PBEsol gives Mg₂VO₃ (#71) a transverse speed of sound in a polycrystal of 5.219 km/s and an elastic Debye temperature of 816.1 K.